According to r2SCAN, Hf2Ni9Zr (#123) has a reflectivity at 450 nm of 59 %, a reflectivity at 550 nm of 67 %, a reflectivity at 633 nm of 60 % and a reflectivity at 650 nm of 60 %. According to r2SCAN, Mo3Si4Tm2 (#14) has a reflectivity at 450 nm of 48 %, a reflectivity at 550 nm of 48 %, a reflectivity at 633 nm of 49 % and a reflectivity at 650 nm of 49 %. At the r2SCAN level, As2CNb4 (#55) shows a reflectivity at 450 nm of 50 %, a reflectivity at 550 nm of 54 %, a reflectivity at 633 nm of 54 % and a reflectivity at 650 nm of 54 %. At the r2SCAN+rVV10 level, Ca2YScTe4 (P2/m) shows a reflectivity at 450 nm of 22 %, a reflectivity at 550 nm of 14 %, a reflectivity at 633 nm of 12 % and a reflectivity at 650 nm of 12 %. At the r2SCAN level, Cu4Ge3MgSr2 (#115) shows a reflectivity at 450 nm of 40 %, a reflectivity at 550 nm of 49 %, a reflectivity at 633 nm of 59 % and a reflectivity at 650 nm of 60 %. At the r2SCAN level, MgSmTl (#189) shows a reflectivity at 450 nm of 53 %, a reflectivity at 550 nm of 61 %, a reflectivity at 633 nm of 57 % and a reflectivity at 650 nm of 57 %. At the r2SCAN level, Ba2O6RhY (#225) shows a reflectivity at 450 nm of 11 %, a reflectivity at 550 nm of 9 %, a reflectivity at 633 nm of 28 % and a reflectivity at 650 nm of 29 %. At the r2SCAN level, CoGaPtTi (#216) shows a reflectivity at 450 nm of 50 %, a reflectivity at 550 nm of 54 %, a reflectivity at 633 nm of 50 % and a reflectivity at 650 nm of 49 %. At the r2SCAN level, Hg11K3 (#71) shows a reflectivity at 450 nm of 57 %, a reflectivity at 550 nm of 46 %, a reflectivity at 633 nm of 46 % and a reflectivity at 650 nm of 47 %. According to r2SCAN, Mg6ZnAl (P-6m2) has a reflectivity at 450 nm of 87 %, a reflectivity at 550 nm of 86 %, a reflectivity at 633 nm of 86 % and a reflectivity at 650 nm of 86 %. At the r2SCAN level, AlCu2Y2 (#127) shows a reflectivity at 450 nm of 50 %, a reflectivity at 550 nm of 49 %, a reflectivity at 633 nm of 56 % and a reflectivity at 650 nm of 57 %. According to r2SCAN, Ga9Rh2Sr3 (#71) has a reflectivity at 450 nm of 51 %, a reflectivity at 550 nm of 53 %, a reflectivity at 633 nm of 56 % and a reflectivity at 650 nm of 56 %. At the r2SCAN level, Ge2RuZr2 (#12) shows a reflectivity at 450 nm of 48 %, a reflectivity at 550 nm of 49 %, a reflectivity at 633 nm of 51 % and a reflectivity at 650 nm of 50 %. According to r2SCAN, C2Nb3ScSn2 (#156) has a reflectivity at 450 nm of 46 %, a reflectivity at 550 nm of 49 %, a reflectivity at 633 nm of 51 % and a reflectivity at 650 nm of 51 %. At the r2SCAN level, LaAg7Ga5 (Imm2) shows a reflectivity at 450 nm of 66 %, a reflectivity at 550 nm of 69 %, a reflectivity at 633 nm of 73 % and a reflectivity at 650 nm of 73 %. At the r2SCAN level, AuCuF4 (#140) shows a reflectivity at 450 nm of 5 %, a reflectivity at 550 nm of 10 %, a reflectivity at 633 nm of 13 % and a reflectivity at 650 nm of 12 %. At the r2SCAN level, PdSe2S2 (P-1) shows a reflectivity at 450 nm of 38 %, a reflectivity at 550 nm of 42 %, a reflectivity at 633 nm of 50 % and a reflectivity at 650 nm of 52 %. According to r2SCAN, AlCu2Pd6 (#69) has a reflectivity at 450 nm of 54 %, a reflectivity at 550 nm of 60 %, a reflectivity at 633 nm of 64 % and a reflectivity at 650 nm of 65 %. According to r2SCAN, AuRuZn2 (#123) has a reflectivity at 450 nm of 53 %, a reflectivity at 550 nm of 54 %, a reflectivity at 633 nm of 59 % and a reflectivity at 650 nm of 58 %. According to r2SCAN, AuHf2Pt3 (#99) has a reflectivity at 450 nm of 44 %, a reflectivity at 550 nm of 37 %, a reflectivity at 633 nm of 33 % and a reflectivity at 650 nm of 33 %. At the r2SCAN level, AuHfInMg (#99) shows a reflectivity at 450 nm of 56 %, a reflectivity at 550 nm of 56 %, a reflectivity at 633 nm of 57 % and a reflectivity at 650 nm of 60 %. According to r2SCAN, AlIn2LaMg (#119) has a reflectivity at 450 nm of 58 %, a reflectivity at 550 nm of 58 %, a reflectivity at 633 nm of 58 % and a reflectivity at 650 nm of 57 %. According to r2SCAN, Ca2AgZn3 (Fmmm) has a reflectivity at 450 nm of 73 %, a reflectivity at 550 nm of 68 %, a reflectivity at 633 nm of 66 % and a reflectivity at 650 nm of 67 %. At the r2SCAN level, MgRu5Ti4 (#123) shows a reflectivity at 450 nm of 60 %, a reflectivity at 550 nm of 59 %, a reflectivity at 633 nm of 55 % and a reflectivity at 650 nm of 55 %. At the r2SCAN+rVV10 level, BaIn6Bi4 (P-6m2) shows a reflectivity at 450 nm of 65 %, a reflectivity at 550 nm of 64 %, a reflectivity at 633 nm of 66 % and a reflectivity at 650 nm of 65 %. At the r2SCAN level, In2Pd8Sb (#12) shows a reflectivity at 450 nm of 48 %, a reflectivity at 550 nm of 54 %, a reflectivity at 633 nm of 59 % and a reflectivity at 650 nm of 59 %. According to r2SCAN, BNi2Rh4Zr2 (#139) has a reflectivity at 450 nm of 56 %, a reflectivity at 550 nm of 55 %, a reflectivity at 633 nm of 55 % and a reflectivity at 650 nm of 55 %. At the r2SCAN level, Sr3Pd8Zn (R3m) shows a reflectivity at 450 nm of 51 %, a reflectivity at 550 nm of 53 %, a reflectivity at 633 nm of 59 % and a reflectivity at 650 nm of 60 %. According to r2SCAN, Pt2SnY (#63) has a reflectivity at 450 nm of 47 %, a reflectivity at 550 nm of 46 %, a reflectivity at 633 nm of 50 % and a reflectivity at 650 nm of 52 %. At the r2SCAN level, AsCa4Ge (#123) shows a reflectivity at 450 nm of 31 %, a reflectivity at 550 nm of 30 %, a reflectivity at 633 nm of 27 % and a reflectivity at 650 nm of 27 %. At the r2SCAN level, F12NaRb4Zn3 (#229) shows a reflectivity at 450 nm of 9 %, a reflectivity at 550 nm of 3 %, a reflectivity at 633 nm of 3 % and a reflectivity at 650 nm of 2 %. At the r2SCAN level, cubic Laves phase yttrium dialuminide shows a reflectivity at 450 nm of 56 %, a reflectivity at 550 nm of 66 %, a reflectivity at 633 nm of 62 % and a reflectivity at 650 nm of 61 %.